Computed values

| compound | symmetry | theory | magnetic moment [μB/atom] |
|---|---|---|---|
| SnMgLa₂Te₆ | P2₁/c | r²SCAN+rVV10 | 0.00 |